yttrium cobalt tin oxide (Y2CoSnO6) (Pmc2_1, no. 26), element: Sn | r2SCAN, initial state alone | mean Sn 3d5/2 core-electron binding energy (CEBE) neglecting final-state effects 484.78 eV | largest initial-state Sn 3d5/2 core-level shift between any two sites 0.01 eV